{"compound": "In2Ga2As3Sb", "space_group": "R3m, #160", "method": "r²SCAN", "E_form [eV/atom]": -0.34}
{"compound": "W2NiAl3 intermetallic", "space_group": "R-3m, #166", "method": "RPA@r2SCAN", "E_form [eV/atom]": -0.23}
{"compound": "Mn3Ga2Al intermetallic", "space_group": "Cmmm, #65", "method": "PBEsol", "E_form [eV/atom]": -0.18}
{"compound": "CaPd2Sn", "space_group": "R-3m", "method": "PET-OMat-S (machine-learned potential)", "E_form [eV/atom]": -0.72}
{"compound": "niobium titanium platinum selenide (NbTiPtSe6)", "space_group": "P3m1, #156", "method": "rVV10", "E_form [eV/atom]": -0.72}
{"compound": "Cd4HgS4Se", "space_group": "R3m, #160", "method": "HSE06", "E_form [eV/atom]": -0.67}
{"compound": "CaPd2PSb", "space_group": "I4mm, #107", "method": "LDA", "remark": "doubtful: it includes the strain energy of another functional's geometry", "E_form [eV/atom]": -0.77}
{"compound": "Sb2Ga2PAs3", "space_group": "Pmm2, #25", "method": "PBEsol", "E_form [eV/atom]": 0.15}
{"compound": "gallium scandium oxide (GaScO3)", "space_group": "R3c, #161", "method": "r2SCAN+D3(BJ)", "E_form [eV/atom]": -2.97}
{"compound": "Ti4AuZnC2", "space_group": "P-6m2", "method": "HSE06", "E_form [eV/atom]": -0.70}
{"compound": "Au4Zr2Se3S3", "space_group": "Cm, #8", "method": "PBEsol", "E_form [eV/atom]": -0.66}
{"compound": "Ta2NbWRu2 intermetallic", "space_group": "Cmmm, #65", "method": "optPBE-vdW", "E_form [eV/atom]": -0.27}
{"compound": "yttrium ruthenium rhodium boride (YRu2RhB2)", "space_group": "Cmmm, #65", "method": "r²SCAN", "E_form [eV/atom]": -0.62}
{"compound": "HfNbSn intermetallic", "space_group": "I4/mmm, #139", "method": "rev-vdW-DF2", "E_form [eV/atom]": -0.20}
{"compound": "PtIr3 intermetallic", "space_group": "Cmmm, #65", "method": "HSE06", "remark": "doubtful: it includes the strain energy of another functional's geometry", "E_form [eV/atom]": 0.10}
{"compound": "HfRhCuAl intermetallic", "space_group": "F-43m, #216", "method": "PBEsol", "E_form [eV/atom]": -0.63}